Calculated properties

| formula | space group | case | method | result |
|---|---|---|---|---|
| In₂GaAlP₃Sb | Cm | +2% (001) biaxial strain | PET-OMAD-S (machine-learned potential) | frequency of the lowest Γ-point optical mode (negative values denote imaginary frequencies) 58.07 cm^-1 |
| Hg4SSe2Te | C2/m | on the lattice of Sn4SSe2Te | r2SCAN | frequency of the lowest Γ-point optical mode (negative values denote imaginary frequencies) -116.9 cm^-1 |
| ZrAgAl₂ | P4/mmm | - | LDA | frequency of the lowest Γ-point optical mode (negative values denote imaginary frequencies) 110.0 cm^-1 |
| SrMoF₆ | P312 | (112̄0)-plane biaxial strain: +1.6%, cell clamped out of plane | PBEsol | frequency of the lowest Γ-point optical mode (negative values denote imaginary frequencies) -86.96 cm^-1 |
| ScBiSbInO₆ | R3 | - | r2SCAN | frequency of the lowest Γ-point optical mode (negative values denote imaginary frequencies) 61.12 cm^-1; mean high-frequency relative permittivity 4.590; mean long-wavelength refractive index 2.143; optical anisotropy Δn (ne − no) -0.087 |
| ScZr2Al | P4/mmm | - | BEEF-vdW | frequency of the lowest Γ-point optical mode (negative values denote imaginary frequencies) 110.7 cm^-1 |
| SnPt₄S₃Se₇ | P3m1 | - | rVV10 | frequency of the lowest Γ-point optical mode (negative values denote imaginary frequencies) 17.76 cm^-1 |
| Zr₃VO | Pm3̄m | - | PBEsol+U | frequency of the lowest Γ-point optical mode (negative values denote imaginary frequencies) 161.2 cm^-1 |
| HgO2 | Pa-3 | at 5 GPa | BEEF-vdW | frequency of the lowest Γ-point optical mode (negative values denote imaginary frequencies) 37.58 cm^-1 |
| SrCaPt₃Zn | R3m | under 20 GPa | HSE06 | frequency of the lowest Γ-point optical mode (negative values denote imaginary frequencies) 89.40 cm^-1 |
| LaMo₂Si₂C | P4/mmm | +2.4% [110] uniaxial strain | PBEsol | frequency of the lowest Γ-point optical mode (negative values denote imaginary frequencies) 116.6 cm^-1 |
| Cd₂HfSnO₆ | R3 | +3% (0001) biaxial strain | r2SCAN | frequency of the lowest Γ-point optical mode (negative values denote imaginary frequencies) 71.08 cm^-1; mean high-frequency relative permittivity 4.626; mean long-wavelength refractive index 2.151; optical anisotropy Δn (ne − no) -0.096 |
| BN | F4̄3m | +3.6% [001] uniaxial strain | PBEsol | frequency of the lowest Γ-point optical mode (negative values denote imaginary frequencies) 1001 cm^-1 |
| Kr | Pm-3n | - | rVV10 | frequency of the lowest Γ-point optical mode (negative values denote imaginary frequencies) 13.28 cm^-1 |
| YRhIn₂ | Cmcm | -0.8% (100) biaxial strain | PBEsol | frequency of the lowest Γ-point optical mode (negative values denote imaginary frequencies) 80.65 cm^-1 |
| LaLuO3 | Pnma | +2% uniaxial strain along [100] | r2SCAN | frequency of the lowest Γ-point optical mode (negative values denote imaginary frequencies) 75.47 cm^-1; mean high-frequency relative permittivity 4.356; mean long-wavelength refractive index 2.087 |
| NiPt₂Au₉ | C2/m | +3% (001) biaxial strain | EAM (force field) | frequency of the lowest Γ-point optical mode (negative values denote imaginary frequencies) 40.41 cm^-1 |
| AlRh₆Si₄ | P6̄m2 | - | PBEsol | frequency of the lowest Γ-point optical mode (negative values denote imaginary frequencies) 63.72 cm^-1; phonon-induced electrical resistivity parallel to the basal plane at 300 K 42.33 uOhm cm; c-axis electron-phonon resistivity at 300 K 49.68 uOhm cm; electron-phonon mass enhancement parameter λ 0.464; electron mean free path at 300 K 4.114 nm |
| LaY₂Cd | Pmm2 | - | r2SCAN | frequency of the lowest Γ-point optical mode (negative values denote imaginary frequencies) 62.65 cm^-1 |
| In₂GaAlSb₄ | Pmm2 | - | PET-MAD-S 1.6 (machine-learned potential) | frequency of the lowest Γ-point optical mode (negative values denote imaginary frequencies) 40.27 cm^-1; isotropic average of the lattice thermal conductivity tensor at 300 K 11.39 W/m·K; average lattice thermal conductivity of the isotopically pure crystal at 300 K 11.48 W/m·K |
| CrB-type TaB | - | (001)-plane biaxial strain: +1.6%, cell clamped out of plane | r2SCAN | frequency of the lowest Γ-point optical mode (negative values denote imaginary frequencies) 156.5 cm^-1 |
| Mg₃Pt₂ZnGa₃ | P6̄2m | - | PET-MAD-S 1.6 (machine-learned potential) | frequency of the lowest Γ-point optical mode (negative values denote imaginary frequencies) 86.80 cm^-1 |
| NaInRuH6 | P312 | - | HSE06 | frequency of the lowest Γ-point optical mode (negative values denote imaginary frequencies) 106.3 cm^-1 |
| VPtS3Se | P3m1 | - | rVV10 | frequency of the lowest Γ-point optical mode (negative values denote imaginary frequencies) 33.16 cm^-1 |